Within hybrid DFT (HSE06), a nanosheet of orthorhombic Pb2SBr2 (space group Cmcm) (number of layers: 1) is found to have an IP of 5.89 eV.
Within r2SCAN+SOC, ZrTa2Nb3 (space group P4/mmm) is found to have a density of states N(E) averaged over approximately E_F ± 0.2 eV of 1.472 states/eV per atom.
A neutral vacancy on the Mg sublattice in tetragonal MgIr2O6 (space group P4_2/mnm) (simulation box of 36 atoms) was studied in DFT (r2SCAN), where its density of states N(E) averaged over approximately E_F ± 0.4 eV equals 0.491 states/eV per atom.
Within PET-MAD-S 1.6 (machine-learned potential), a neutral vacancy on the La sublattice (next to 12 Al, 1 La and 3 Sr) in monoclinic SrLa3Al8 (space group Cm) (relative to the pure elements, supercell of 36 atoms) is found to have a defect formation energy of 2.26 eV.